Computed values

We ran GGA-PBEsol on trigonal Fe5Si (P-3m1) (+1% biaxial strain in the (0001) plane, other dimensions held) and found that its mean NN distance is 2.404 angstrom, its minimum first-shell distance around Fe is 2.404 angstrom and its longest Fe bond length in the first coordination shell is 2.428 angstrom. When CsSbTe2 (R3m) (+2.4% shear strain between [0001] and [11-20]) is calculated with HSE06, the mean NN distance is 3.253 angstrom, the minimum first-shell distance around Te is 3.081 angstrom and the longest Te bond length in the first coordination shell is 3.102 angstrom. When Hf3C2 (P4/mbm) (on the lattice of Hf3B2) is calculated with r²SCAN, the mean NN distance is 2.375 angstrom and the average distance from the C site to its first coordination shell is 2.365 angstrom. When hexagonal Sr3MnN3 (P63/m) (+1% biaxial strain in the (0001) plane, other dimensions held) is calculated with r²SCAN, the mean NN distance is 2.136 angstrom, the minimum first-shell distance around Sr is 2.663 angstrom and the longest Sr bond length in the first coordination shell is 2.913 angstrom. When tetragonal Pb3GeSe4 (I4/mmm) (on the lattice of Pb3SnSe4) is calculated with r²SCAN, the mean NN distance is 3.006 angstrom and the ⟨d_NN⟩ (Ge site, 6-fold coordination) is 3.013 angstrom. When tetragonal InGa2TiP4 (P-42m) (on the lattice of InGa2AlP4) is calculated with r²SCAN, the mean NN distance is 2.387 angstrom and the ⟨d_NN⟩ (Ti site, 4-fold coordination) is 2.411 angstrom. We ran r²SCAN on Mg3Y2Co2 (Cmmm) (+1.2% shear strain between [100] and [010]) and found that its mean NN distance is 2.725 angstrom, its minimum first-shell distance around Co is 2.215 angstrom and its longest Co bond length in the first coordination shell is 2.227 angstrom. When rhombohedral GaBiSe2 (R-3m) (on the lattice of GaBiTe2) is calculated with r²SCAN, the mean NN distance is 3.099 angstrom and the ⟨d_NN⟩ (Se site, 6-fold coordination) is 3.148 angstrom. When trigonal Al3B3N3SbP2 (P31m) (+1.5% biaxial strain in the (0001) plane, other dimensions held) is calculated with HSE06, the mean NN distance is 1.807 angstrom, the minimum first-shell distance around B is 1.600 angstrom and the longest B bond length in the first coordination shell is 1.600 angstrom. We ran GGA-PBEsol on orthorhombic Ni4Pt3 (Imm2) (on the lattice of Rh4Pt3) and found that its mean NN distance is 2.607 angstrom and its ⟨d_NN⟩ (Ni site, 12-fold coordination) is 2.693 angstrom. When MgZrO3 (P4mm) (on the lattice of MgTiO3) is calculated with r²SCAN, the mean NN distance is 1.972 angstrom and the ⟨d_NN⟩ (Zr site, 5-fold coordination) is 1.975 angstrom. When cubic NaBa4Ta3O12 (Im-3m) (+1.5% shear strain between [110] and [001]) is calculated with HSE06, the mean NN distance is 2.165 angstrom, the minimum first-shell distance around O is 1.888 angstrom and the longest O bond length in the first coordination shell is 2.069 angstrom. When rhombohedral Ir3CuAl3 (R3m) (-3.6% biaxial strain in the (10-10) plane, other dimensions held) is calculated with r²SCAN, the mean NN distance is 2.508 angstrom, the minimum first-shell distance around Al is 2.448 angstrom and the longest Al bond length in the first coordination shell is 2.753 angstrom. We ran GGA-PBEsol on tetragonal HfZr4Hg (P4/mmm) (on the lattice of HfZr4Zn) and found that its mean NN distance is 3.037 angstrom and its ⟨d_NN⟩ (Hg site, 12-fold coordination) is 3.061 angstrom. We ran r2SCAN+rVV10 on rhombohedral Pb2Se3 (R-3c) (+1% biaxial strain in the (0001) plane, other dimensions held) and found that its mean NN distance is 2.893 angstrom, its minimum first-shell distance around Se is 2.893 angstrom and its longest Se bond length in the first coordination shell is 2.989 angstrom. When triclinic C8H26Al2N4 (P-1) (+2% biaxial strain in the (001) plane, other dimensions held) is calculated with HSE06+D3, the mean NN distance is 1.180 angstrom, the minimum first-shell distance around C is 1.091 angstrom and the longest C bond length in the first coordination shell is 1.102 angstrom. When cubic Cd3SbBr3 (Pm-3m) (-3.6% biaxial strain in the (111) plane, other dimensions held) is calculated with r²SCAN, the mean NN distance is 2.852 angstrom, the minimum first-shell distance around Cd is 2.852 angstrom and the longest Cd bond length in the first coordination shell is 2.852 angstrom. When trigonal Sr3Mg2Ag2Sb4 (P-3m1) (on the lattice of Sr3Mg2Ag2As4) is calculated with r²SCAN, the mean NN distance is 2.825 angstrom and the average distance from the Sb site to its first coordination shell is 2.688 angstrom. When monoclinic Hf4ZrS10 (C2/m) (+4.5% shear strain between [010] and [001]) is calculated with r2SCAN+D3(BJ), the mean NN distance is 2.521 angstrom, the minimum first-shell distance around Zr is 2.537 angstrom and the longest Zr bond length in the first coordination shell is 2.577 angstrom. When Mn4Si7 (P-4c2) (+1.6% uniaxial strain along [001], other dimensions held) is calculated with r²SCAN, the mean NN distance is 2.300 angstrom, the minimum first-shell distance around Si is 2.272 angstrom and the longest Si bond length in the first coordination shell is 2.880 angstrom. When hexagonal Au5In (P-62m) is calculated with r²SCAN, the mean NN distance is 2.925 angstrom, the a is 5.071 angstrom, the length of lattice vector c is 4.874 angstrom and the ⟨d_NN⟩ (In site, 12-fold coordination) is 2.946 angstrom. We ran GGA-PBEsol on FeRhPd2 (P4/mmm) (spins 120° spiral) and found that its mean NN distance is 2.668 angstrom. When Pd7AgCuSn3 (Imm2) (on the lattice of Ni7AgCuSn3) is calculated with r²SCAN, the mean NN distance is 2.568 angstrom and the average distance from the Pd site to its first coordination shell is 2.754 angstrom. We ran HSE06 on wurtzite-derived ZnSiN2 (+1.5% shear strain between [001] and [100]) and found that its mean NN distance is 1.812 angstrom, its minimum first-shell distance around Si is 1.731 angstrom and its longest Si bond length in the first coordination shell is 1.750 angstrom.